Formula & Symmetry & Functional & Result \\
\hline
CaCu3O14P4 & P2_1/c & r2SCAN+U & computed direct gap E_g^dir 2.16 eV \\
Ag2Cl4F2Os & C2/m & r2SCAN+rVV10 shifted to the HSE06 gap & n_∞ 2.00; ion-clamped dielectric constant 4.00; index of refraction n for 589 nm light 2.10; long-wavelength birefringence 0.371; 589 nm birefringence 0.426; direct absorption onset at α = 1 μm⁻¹ 2.75 eV \\
BrCd2Cl3 & Pm & HSE06 hybrid DFT & computed E_gap 4.39 eV \\
Y5Pd2Al & I4/mcm & r2SCAN meta-GGA & nearest-neighbour Pd–Pd distance 2.91 angstrom; distance between the nearest yttrium and palladium atoms 2.98 angstrom; distance between the nearest yttrium and aluminum atoms 3.26 angstrom \\
Ga8IrZr2 & P4/mmm & r2SCAN meta-GGA & Im ε_inter at ħω = 0.5 eV 59; Im ε_inter at ħω = 0.75 eV 47; Im ε_inter at ħω = 1 eV 39; Im ε_inter at ħω = 1.25 eV 35; Im ε_inter at ħω = 1.5 eV 24; Im ε_inter at ħω = 2 eV 20 \\
CsS3 & P-1 & HSE06 hybrid DFT & computed direct gap E_g^dir 2.72 eV; computed energy gap including spin-orbit interaction 2.51 eV \\
Ge2LaPtRh & P4/nmm & r2SCAN meta-GGA & enthalpy of formation -1.03 eV/atom \\
AlBi2Y6 & P-62m & r2SCAN+rVV10 & stiffness coefficient c11 107 GPa; stiffness coefficient c12 43.2 GPa; stiffness coefficient c13 38.6 GPa; stiffness coefficient c33 87.9 GPa; stiffness coefficient c44 39.4 GPa \\